{"compound": "ordered Zr0.25Ti0.75C", "space_group": "Pm-3m", "method": "optB88-vdW", "DOS near E_F (about ±0.2 eV) [states/eV per atom]": 0.141}
{"compound": "Ga4ScTa2", "space_group": "I4/mmm", "method": "PBEsol", "DOS near E_F (about ±0.2 eV) [states/eV per atom]": 0.389, "Voigt–Reuss–Hill shear modulus [GPa]": 80.07, "modulus of elasticity (Hill average) [GPa]": 201.4, "second-order elastic constant C11 [GPa]": 213.5, "second-order elastic constant C12 [GPa]": 118.8, "second-order elastic constant C13 [GPa]": 78.13}
{"compound": "Al3Ni2Ta", "space_group": "P4/mmm", "method": "r2SCAN", "DOS near E_F (about ±0.2 eV) [states/eV per atom]": 0.369, "ħω_p (directional average) [eV]": 4.775, "ħω_p,ab [eV]": 4.674, "Drude plasma energy ħω_p along the c axis [eV]": 4.970, "directionally averaged resistivity–mean free path product [10⁻¹⁶ Ω m²]": 13.00, "ρλ figure of merit for basal-plane transport [10⁻¹⁶ Ω m²]": 13.79}
{"compound": "AuCuTa", "space_group": "P-6m2", "method": "LDA", "DOS near E_F (about ±0.2 eV) [states/eV per atom]": 0.312, "average Fermi velocity [10⁵ m/s]": 6.156}
{"compound": "AgAuS2", "space_group": "C2/m", "system": "uniaxial strain ε = +2% along [100]", "method": "rVV10", "DOS near E_F (about ±0.2 eV) [states/eV per atom]": 0.094, "elastic strain energy [meV per atom]": 0.500, "axial stress under uniaxial loading (tensile positive) [GPa]": 0.392}
{"compound": "Ag4GaGePt2", "space_group": "P-6m2", "method": "HSE06", "DOS near E_F (about ±0.2 eV) [states/eV per atom]": 0.347}
{"compound": "AlPt2", "space_group": "Cmc21", "method": "HSE06", "DOS near E_F (about ±0.2 eV) [states/eV per atom]": 0.368}
{"compound": "CdSn4Te5", "space_group": "I4/mmm", "method": "rMS-RPBEl", "DOS near E_F (about ±0.2 eV) [states/eV per atom]": 0.129}
{"compound": "MnP-type nickel monosilicide", "method": "r2SCAN+rVV10", "DOS near E_F (about ±0.2 eV) [states/eV per atom]": 0.254}
{"compound": "CSnYZr", "space_group": "P-3m1", "method": "WC", "DOS near E_F (about ±0.2 eV) [states/eV per atom]": 0.398}
{"compound": "AgPd", "space_group": "Pm-3m", "method": "HSE06", "remark": "doubtful", "DOS near E_F (about ±0.2 eV) [states/eV per atom]": 0.169}
{"compound": "CoSn2Y", "space_group": "Cmcm", "method": "SG4", "DOS near E_F (about ±0.2 eV) [states/eV per atom]": 0.516}
{"compound": "CaHfTiPt2", "space_group": "I-4m2", "method": "rVV10", "DOS near E_F (about ±0.2 eV) [states/eV per atom]": 0.619}
{"compound": "Ba2LuO6W", "space_group": "C2/m", "method": "MS-B86bl", "DOS near E_F (about ±0.2 eV) [states/eV per atom]": 0.310}
{"compound": "CoV", "space_group": "Pm-3m", "system": "same cell size and shape as VRu", "method": "HSE06", "DOS near E_F (about ±0.2 eV) [states/eV per atom]": 0.197, "spin polarisation in the vicinity of the Fermi level [%]": 67.50, "largest local spin magnetic moment μ_spin [μ_B]": 1.911}
{"compound": "MoSiTi2", "space_group": "Ama2", "method": "HSEsol", "DOS near E_F (about ±0.2 eV) [states/eV per atom]": 0.700}
{"compound": "BaRu2Sn2", "space_group": "I4/mmm", "method": "r2SCAN+rVV10", "DOS near E_F (about ±0.2 eV) [states/eV per atom]": 0.375}
{"compound": "ordered HfS0.5Se0.5Te", "space_group": "P3m1", "method": "optB88-vdW", "DOS near E_F (about ±0.2 eV) [states/eV per atom]": 0.145, "Voigt–Reuss–Hill shear modulus [GPa]": 20.28, "modulus of elasticity (Hill average) [GPa]": 50.35, "second-order elastic constant C11 [GPa]": 101.9, "second-order elastic constant C12 [GPa]": 22.16, "second-order elastic constant C13 [GPa]": 11.73}
{"compound": "TiZn2", "space_group": "P-3m1", "system": "same cell size and shape as ScZn2", "method": "vdW-DF3-opt2", "DOS near E_F (about ±0.2 eV) [states/eV per atom]": 0.701}
{"compound": "CHfSZr", "space_group": "P-6m2", "method": "WC", "DOS near E_F (about ±0.2 eV) [states/eV per atom]": 0.195}
{"compound": "CaRuY2", "space_group": "P4/mmm", "method": "LAK", "DOS near E_F (about ±0.2 eV) [states/eV per atom]": 0.601}
{"compound": "NbPt2", "space_group": "Immm", "system": "ε_biax = +1.6% in the (001) plane", "method": "HSE06", "DOS near E_F (about ±0.2 eV) [states/eV per atom]": 0.458, "average Fermi velocity [10⁵ m/s]": 7.395, "elastic strain energy [meV per atom]": 12.23, "average in-plane stress (σ_xx + σ_yy)/2 (tensile > 0) [GPa]": 7.614}
{"compound": "AlNiP", "space_group": "F-43m", "method": "r2SCAN", "DOS near E_F (about ±0.2 eV) [states/eV per atom]": 0.148, "Voigt–Reuss–Hill shear modulus [GPa]": 54.17, "modulus of elasticity (Hill average) [GPa]": 145.0, "second-order elastic constant C11 [GPa]": 185.8, "second-order elastic constant C12 [GPa]": 131.7, "second-order elastic constant C44 [GPa]": 86.03}
{"compound": "AsBiY2", "space_group": "P4/nmm", "method": "HISS", "DOS near E_F (about ±0.2 eV) [states/eV per atom]": 0.093}